Q: What does DFT-PBEsol give for the aluminum adatom on the L1_2-type Al3Sc(100) face terminated by both aluminum and scandium (lowest-energy termination, no surface reconstruction) (remark: not checked against measurements)?
A: The effective formation energy E_f,eff at T = 300 °C, referenced to the stoichiometric bulk is 1.28 eV.

Task: estimate the harmonic transition-state theory on r2SCAN+rVV10//rev-vdW-DF2 result for CH3OH_ads → CH2OH_ads + H_ads on aluminum-terminated Al3Ta(110) (remark: the same calculation in rev-vdW-DF2 missed its lab check on barriers; a lower minimum than the products' lies just after the saddle).
Answer: log10 of the backward rate constant in site⁻¹ s⁻¹ at 300 °C and unit coverages 2.3

Q: What does transition-state theory on r2SCAN+rVV10 give for the reaction [C2H3O2]* + Ru(dmpd)2 → dmpd* + [C2H3O2]Ru(dmpd) (Ru(dmpd)2 = bis(2,4-dimethylpentadienyl)ruthenium) at a full inhibitor layer of acetic acid (bound by AcOH + NH2* → C2H3O2* + NH3; 4.3 per nm²), less one molecule per cell, on a-Si3N4 with 4.3 NH2/nm² and 4.3 NH/nm² (1.16 nm² slab cell, gas phase at 10 Pa) (remark: not checked against measurements; from a constrained structure, not a true saddle; its edge-sharing tetrahedra may be unusually reactive; one patch of a glass that a learned potential made; the slab has a lower form; with estimated vibrations)?
A: The log10 of the frequency factor for reaction of the adsorbed molecule in s⁻¹ at 250 °C is 12.9 and the log10 of the rate constant from the adsorbed state in s⁻¹ at 250 °C is -30.7.

Q: What does DD-PBE0 on r2SCAN+rVV10 geometries give for Y-doped rutile TiO2 with 2 Y replacing Ti and 1 O vacancy per 8 formula units (lowest-energy configuration found, (001) film under 0% biaxial strain, space group Imm2) (remark: not checked against measurements)?
A: The calculated band gap is 4.26 eV.

Task: estimate the r2SCAN+rVV10 result for polar orthorhombic (Pca21) HfO2 with Sn on 3.12% of the cation sites (stress-free, one quasi-random Hf31SnO64 cell, single domain, axis 1 the long one and 3 along the polarization as counted from fluorite) (remark: not checked against measurements).
Answer: piezoelectric constant e33 -1.49 C m⁻², piezoelectric constant e31 -1.75 C m⁻², piezoelectric constant e32 -1.49 C m⁻², piezoelectric constant e15 -0.27 C m⁻² and piezoelectric constant e24 0.60 C m⁻²

Q: What does PBEsol + Landauer transport give for O at the Σ9 (114)[1-10] symmetric tilt grain boundary in fcc Cu (interstitial, 3.69 solute atoms per nm²) (remark: the same calculation in r2SCAN missed its lab check on pure metals' clean boundaries; a lower structure may exist; may not be converged)?
A: The increase in resistance-area product over the clean boundary is 0.3 fΩ m², the RA product is 0.417 fΩ m², the 1 − T̄ (T̄ = mean electron transmission probability) is 32.1 % and the conductance per area from the Landauer formula is 0.7702 ×10¹⁵ S/m².

Task: estimate the r2SCAN-D4 on a saddle from the learned potential OrbMol-v2 result for the gas-phase ligand exchange IrCp(CO)2 + Al(CH3)3 → Ir(CH3)(CO)2 + Al(CH3)2Cp (remark: not checked against measurements; DFT didn't confirm this saddle).
Answer: electronic energy of the transition state for step 2 of 2 on the singlet pathway relative to the separated reactants -10.4 kJ mol⁻¹

Q: What does LAK on r2SCAN geometries give for a Ga atom (bonded to 4 O at 1.83 to 1.91 Å) in melt-quenched amorphous InGaZnO4 (quench rate 270 K/ps) (melt-quench model no. 2, without defects) (remark: such values missed their lab check; a learned potential made the glass)?
A: The ⁷¹Ga quadrupolar coupling constant C_Q is 14.2 MHz.

Task: estimate the DFT-r2SCAN result for a Si monovacancy near the SiO2/Si(001) interface (model 3) (site coordinated to 4 Si in the Si layer, 4.8 Å from interface 2, Fermi level at the top of the Si valence band, with respect to elemental Si) (remark: one site in one model; the defect moves or rebonds away from this site; not checked against measurements).
Answer: E_f (q = -1) 3.50 eV

Q: What does r2SCAN-D4//ωB97X-D3(BJ) give for the gas-phase dissociative ionization e⁻ + SiCl2BrI → SiCl2Br⁺ + I + 2 e⁻ (remark: not checked against measurements)?
A: The 0 K thermochemical threshold energy is 10.79 eV.

Task: estimate the DD-PBE0 on HSE06 geometries result for N on O's site in monoclinic HfO2 in P21/c (charge 0, spin 1/2, on the O site with 3 Hf at a mean 2.08 Å, about C1 symmetry, nucleus: O with 4 Hf at 2.14 to 2.26 Å, 2.95 Å from the atom with the most spin) (remark: this charge is never the stable one).
Answer: ¹⁷O isotropic hyperfine coupling constant -5.15 MHz, oxygen-17 anisotropic hyperfine constant b, defined by A∥ = a + 2b -2.58 MHz, ¹⁷O CQ -0.69 MHz and N↑ − N↓ in the atom's Voronoi cell 0.015 electrons

Task: estimate the r2SCAN+rVV10 result for polar Pca2₁ Hf0.5Zr0.5O2 containing Cr on 6.25% of cation sites together with compensating O-site vacancies on 1.56% of O sites (cell and ions relaxed to zero stress, single Hf15Zr15Cr2O63 SQS cell, single-domain state, 1 along the long axis, 3 along P measured from the fluorite phase).
Answer: clamped-ion piezoelectric coefficient e33 0.62 C m⁻², e33 (internal-strain contribution) -2.22 C m⁻² and elastic constant C33 without internal-strain relaxation 434 GPa

Task: estimate the ωB97M-V//ωB97X-D3(BJ) result for dissociative electron capture by gaseous NbF5 to give NbF4⁻ and atomic fluorine (remark: not checked against measurements).
Answer: 0 K thermochemical threshold energy 3.57 eV

Q: What does scalar-relativistic CCSD(T) give for an isolated pair of neutral B and Rh atoms (lowest electronic state found, relative to the separate atoms) (remark: not checked against measurements)?
A: The V(r = 0.9 Å) is 49.48 eV, the V(r = 1 Å) is 25.86 eV, the V(r = 1.1 Å) is 12.22 eV, the V(r = 1.2 Å) is 4.261 eV, the V(r = 1.3 Å) is -0.398 eV and the V(r = 1.4 Å) is -3.073 eV.

Q: What does B2GP-PLYP-D3(BJ)//ωB97X-D3(BJ) give for the appearance of O⁺ from gaseous COS under electron impact (co-products: CS + 2 e⁻) (remark: not checked against measurements)?
A: The 0 K thermochemical threshold energy is 20.64 eV.

Task: estimate the harmonic transition-state theory on RPBE//rev-vdW-DF2 result for decomposition of surface-bound CH3Cl to CH3* and Cl* on Ru/Si-terminated CsCl-type RuSi (110) (remark: the reactant is unbound in this method, so this means little).
Answer: log10(k1/s⁻¹), forward step, T = 200 °C 0.7, log10(k1/s⁻¹), forward step, T = 300 °C 2.9 and log10(k1/s⁻¹), forward step, T = 400 °C 4.5

Task: estimate the PBE0-D3(BJ) result for the gas-phase reaction Ru(C6H6)(chd) → Ru(chd) + C6H6 (chd: 1,3-cyclohexadiene).
Answer: r_min(Ru–C), leaving ligand, reactant 2.197 Å, longest Ru-C(leaving ligand) distance in the reactant geometry 2.226 Å, sum of Wiberg-Mayer bond orders to the leaving ligand 1.86, net Bader charge on the leaving group in the reactant -0.21 e and electronic dissociation energy to frozen fragments 335 kJ mol⁻¹

Task: estimate the ωB97M-V//ωB97X-D3(BJ) result for the gas-phase dissociation WO2H(OiPr)⁻ → WO2(OiPr)⁻ + H (remark: not checked against measurements).
Answer: D(0 K) 2.62 eV

Task: estimate the DFT-PBEsol result for randomly placed interstitial O atoms in CoAl in Pm-3m (2.8 per 100 lattice sites) (remark: the interstitials may not be on their most stable site).
Answer: typical nearest-neighbor distance d(O–O) 4.19 Å, typical dNN(O→Al) 1.87 Å, typical dNN(O→Co) 1.83 Å, typical nearest-neighbor distance d(Al–Al) 2.80 Å, typical dNN(Al→Co) 2.43 Å and typical nearest-neighbor distance d(Co–Co) 2.81 Å

Task: estimate the ωB97X-D3(BJ) result for AlH(CH3)2 + CH3OH → Al(CH3O)(CH3)2 + H2 (gas-phase protonolysis).
Answer: molar activation entropy from infinitely separated reactants along the singlet reaction path at 1 bar and 298 K -162.8 J/(mol K) and ΔZPE‡ (singlet, relative to separated reactants) -1.6 kJ mol⁻¹

Task: estimate the transition-state theory on rev-vdW-DF2//r2SCAN+rVV10 result for the reaction HfCl4 → HfCl3* + Cl* at a full inhibitor layer of trimethylamine (bound by NMe3 → C3H8N* + ½ H2; 3.4 per nm²), less one molecule per cell, on bare W(110) (1.48 nm² cell, gas at 10 Pa) (remark: not checked against measurements; the inhibitors move aside, over an unknown barrier; with estimated vibrations).
Answer: log10 of the reverse rate constant in s⁻¹ at 250 °C 12.5 and base-10 logarithm of the per-site forward rate in s⁻¹ at 250 °C, assuming no reverse reaction 4.1

Task: estimate the optB88-vdW//rev-vdW-DF2 result for the reaction CoCp(CO)2* → CoCp(CO)* + CO* on Si-terminated CoSi2(111) (remark: the same calculation in rev-vdW-DF2 missed its lab check).
Answer: barrier height from the adsorbed reactant to the transition state 0.88 eV and Ea,app (from the gas-phase reactant) -0.44 eV

Q: What does DFT-r2SCAN give for an O atom (bonded to 1 In, 1 Ga and 2 Zn; 3.87 Å from the defect) at an O vacancy holding one H (charge -1; as H on metal; the missing O was bonded to 3 In and 1 Zn; nearest metals In at 1.7 Å, Zn at 2.1 Å, In at 2.5 Å, In at 2.6 Å and In at 3.4 Å) in amorphous phase of In-Ga-Zn-O with 5:1:3 cation stoichiometry (remark: not checked against measurements; a learned potential made the glass; it may ionize in a larger cell; metals trap two of the electrons, and in HSE06 such forms are almost never as stable as charge +1; without the cell's charged background, about 0.2 eV higher per unit of positive charge; with the core hole its sign may differ)?
A: The initial-state oxygen 1s core-electron binding energy minus its mean value in the film without defects is 0.01 eV and the O 1s binding energy shift in the initial-state approximation, relative to the same atom without the defect is 0.09 eV.

Q: What does scalar-relativistic r2SCAN give for an isolated neutral Ca–Lu atom pair (for the lowest-energy unrestricted determinant found)?
A: The difference between the numbers of majority- and minority-spin electrons at 2.2 Å is 3, the difference between the numbers of majority- and minority-spin electrons at 2.4 Å is 3 and the difference between the numbers of majority- and minority-spin electrons at 2.6 Å is 3.